DFT results

Pb₅CdSe₃Te₃ (space group Pmm2, #25), neutral lead vacancy (site 5 of 5), 24-atom cell, from the pure elements; DFT-r2SCAN; E_form: 2.04 eV
orthorhombic CaGe₂O₅, boron substitutional on germanium (5-fold site), 1 in 8; DFT-r2SCAN (remark: doubtful: a label or description may not fit the structure that was computed); average bond length at the dopant site (5 nearest neighbors): 1.888 Å
rutile TiO2 (space group P42/mnm), (001) surface, 5.9 Å film; DFT-r2SCAN; electron affinity χ: 4.02 eV [expt.: TiO2 (rutile, P42/mnm): electron affinity 3.9 eV (approximate)]
V₁₁Fe (space group C2/m, #12), neutral vanadium vacancy (site 1 of 5), 24-atom cell; optB88-vdW; density of states N(E) averaged over approximately EF ± 0.4 eV: 1.364 states/eV per atom
WNi₄ (space group C2/m, #12), platinum substitutional on nickel, 1 in 24; DFT-PBEsol; density of states N(E) averaged over approximately EF ± 0.4 eV: 1.006 states/eV per atom
Zr₂Sn₂PtS₁₀ (space group P3̄m1, #164); HSE06+D3(BJ); computed largest energy gap near the Fermi level: 1.335 eV; computed HOMO-LUMO gap: 1.335 eV
CdSc₂In (space group C2/m, #12); r²SCAN+D3(BJ)-ATM; density of states N(E) averaged over approximately EF ± 0.4 eV: 0.707 states/eV per atom
CsKSb₃ (space group Fmmm, #69), neutral antimony vacancy (8-fold site), 30-atom cell, from the pure elements; rVV10 (remark: doubtful: it includes the strain energy of another functional's geometry); E_form: 0.97 eV
W₂CrSe₄Te₂ (space group P3m1, #156), neutral chromium vacancy, 36-atom cell, from the pure elements; rVV10 (remark: doubtful); E_form: 0.71 eV
Ca3ZnTa4N4O8 (space group P-42m); DFT-HSE06; ρ: 7.611 g/cm3; average nearest-neighbor distance: 2.093 Å; lattice parameter along the a axis: 5.422 Å; unit cell dimension c: 8.116 Å; Ca–neighbour distance averaged over the 8 closest atoms: 2.579 Å; Zn–neighbour distance averaged over the 8 closest atoms: 2.544 Å
ZnGa₂S₂Te₂ (space group P1, #1), neutral zinc vacancy, 35-atom cell, from the pure elements; r²SCAN+rVV10+SOC (remark: doubtful: it includes the strain energy of another functional's geometry); E_form: 2.42 eV
Ta₂Co₃Au₂ (0001) surface (space group R3̄m, #166), 6.6 Å film; DFT-PBEsol; density of states N(E) averaged over approximately EF ± 0.2 eV: 0.838 states/eV per atom; spin polarization around the Fermi energy: -20.72 %; maximum atom-resolved spin moment: 1.315 μB
TiNb₂Ru₃ (110) surface (space group P4/mmm, #123), 10.7 Å film; DFT-r2SCAN; density of states N(E) averaged over approximately EF ± 0.2 eV: 0.803 states/eV per atom
KAgRuCl₆ (space group P312, #149), neutral helium interstitial, 27-atom cell; DFT-r2SCAN; total spin moment ms of the cell: 6 μB; maximum atom-resolved spin moment: 1.293 μB
La₂Pd₄Ge₃Si (space group P4̄m2, #115); DFT-HSE06; density of states N(E) averaged over approximately EF ± 0.4 eV: 0.405 states/eV per atom
HfTa5Mn6 (space group Cmmm); PET-OMat-S (machine-learned potential) (remark: without LO-TO splitting); highest-frequency Γ mode without LO–TO splitting: 284 cm-1
SrOsO₃ (001) surface (space group C2/m, #12), 16.4 Å film; r²SCAN+rVV10; γ_surf: 1.10 J/m2
In₈P₅As₃ (space group P3m1, #156), neutral indium vacancy (site 2 of 8), 48-atom cell; DFT-r2SCAN; average outward displacement of the defect's nearest neighbors: -0.256 Å; maximum host-atom displacement Δr_max: 0.361 Å
PbSn₂SSe₂ (110) surface (space group I4/mmm, #139), 5.9 Å film; DFT-HSE06 (remark: doubtful: it includes the strain energy of another functional's geometry); γ_surf: 0.04 J/m2
ZrRuI6 (space group P31m), Sc substituting for Zr, 1 in 6; SCAN+rVV10 (remark: doubtful: it includes the strain energy of another functional's geometry); energy of substitution: -0.07 eV
Sr₄Zn₂SbP₃ (space group Cm, #8); AM05; hole effective mass mh* harmonically averaged over directions: 0.377 m0
TlSbO₃ (space group R3̄, #148), neutral thallium vacancy, 30-atom cell; BLYP; computed largest energy gap near the Fermi level: 2.714 eV; computed HOMO-LUMO gap: 0.000 eV
La3ScO6 (space group Amm2), Cl substituting for O (next to 2 Sc), 1 in 18; DFT-PBEsol; total spin moment ms of the cell: 1 μB; maximum atom-resolved spin moment: 0.089 μB
Ti₅Co₃ (space group P4/mmm, #123), magnesium substitutional on titanium (site 1 of 3), 1 in 20; DFT-PBEsol (remark: doubtful); total spin moment ms of the cell: 1.899 μB